DFT results

When Sc₃GaO₆ (R-3) is calculated with DFT (LDA), the computed energy band gap is 4.13 eV.
We ran DFT (PBEsol) on NiPtAg6Cu8 (Pm) (-1.2% biaxial strain in the (010) plane) (remark: doubtful) and found that its E_strained − E_unstrained is 2.715 meV/atom.
When Ga₅AlAs₅P (P3m1) is calculated with GFN1-xTB (tight binding), the K0 is 49 GPa.
We ran DFT (PBE) on LiLaSn₂O₆ (I-42m) and found that its computed energy band gap is 1.50 eV.
When TaV₂N₃ (P-6m2) is calculated with DFT (r2SCAN), the atomic volume is 9.4 Å³ per atom.
When K₅AgSe₃ (P-62m) is calculated with DFT (PBEsol), the ΔEf is -0.83 eV atom⁻¹.
We ran DFT (r2SCAN) on In2NSb (R3m) (+1.5% uniaxial strain along [11-20], other dimensions held) and found that its average DOS within approximately ±0.2 eV of the Fermi level is 0.295 states/eV per atom, its E_strained − E_unstrained is 1.133 meV/atom and its uniaxial normal stress (compression negative) is 1.075 GPa.
When LiCuZr₄Sb₆ (I-42m) (-1% [110] uniaxial strain) is calculated with vdW-DF-cx, the computed energy band gap is 0.00 eV.
We ran DFT (PBEsol) on ordered W₀.₅Mo₀.₅O₃ (P4/nmm) (remark: without LO-TO splitting) and found that its top zone-centre optical mode is 1044 cm-1.
When SrCaCd4Bi4 (P2/m) (-3% biaxial strain in the (001) plane) is calculated with PET-MAD-S 1.6 (machine-learned potential), the atomic volume is 30.7 Å³ per atom.
When K₂InAs (P6₃/mmc) (fixed K₂NaAs cell) is calculated with LAK, the computed energy band gap is 0.00 eV.
When SnPtS₄ (P2/m) (-2.25% biaxial strain in (001), no Poisson relaxation) is calculated with MACE-MPA-0+D3(BJ) (machine-learned potential), the frequency of the lowest Γ-point optical mode (negative values denote imaginary frequencies) is 96.95 cm-1.
We ran DFT (r2SCAN) on Ge5C3 (P3m1) (at 4 GPa) and found that its atomic volume is 15.0 Å³ per atom.
When purple plague (AuAl₂) (Fm-3m) is calculated with LAK, the computed energy band gap is 0.00 eV. When AuAl2 (Fm-3m) is measured, the band gap is 0 eV (a metal, no gap).
We ran revPBE on a sheet of InGaSeTe and found that its computed minimum direct band gap is 1.892 eV.
When Ru₃Ir₂Co (C2/m) (+1% biaxial strain in (100), no Poisson relaxation) is calculated with DFT (LDA), the average DOS within approximately ±0.2 eV of the Fermi level is 1.088 states/eV per atom and the largest single-site spin moment (m_max) is 0.003 μ_B.
When VWSb₂ (P-3m1) is calculated with DFT (r2SCAN), the density of states at the Fermi energy is 1.115 states/eV per atom, the ⟨vF⟩ is 2.355 10⁵ m/s, the DOS spin polarization near EF is -13.19 % and the largest single-site spin moment (m_max) is 1.904 μ_B.
When rutile-type SiO₂ is calculated with DFT (PBE), the ΔEf is -2.59 eV atom⁻¹. Experiment gives it a formation enthalpy of -874.4 kJ/mol, or -3.0207 eV/atom (stishovite, 298 K).
We ran DFT (r2SCAN) on Ta₇Fe₆ (R-3m) and found that its net magnetic moment μ is 0.72 Bohr magnetons per atom.
We ran MACE-MPA-0 (machine-learned potential) on NbWCo4 (F-43m) (+1.5% uniaxial strain along [001]) and found that its atomic volume is 12.4 Å³ per atom.
We ran DFT (PBE) on BaSrTi₂O₆ (P4/mmm) (+1.5% [001] uniaxial strain) and found that its cell length a is 3.968 angstrom, its lattice constant c is 8.080 angstrom, its ρ_calc is 5.440 g cm⁻³, its average nearest-neighbor distance is 2.153 angstrom, its shortest Ba–neighbor distance in the first coordination shell is 2.806 angstrom and its longest Ba bond length in the first coordination shell is 2.876 angstrom.
We ran PBE+D3(BJ) on Sn5S2Se8 (P-3m1) and found that its harmonic average of the effective mass of holes over crystal directions is 0.630 m_0.
When Y₂GaN₃ (P3m1) is calculated with SevenNet-l3i5 (machine-learned potential), the atomic volume is 16.3 Å³ per atom.
When ordered W₀.₇₅Mo₀.₂₅Se₃ (P4) (at a pressure of 2 GPa) is calculated with PBE0@PBE, the computed minimum direct band gap is 1.453 eV.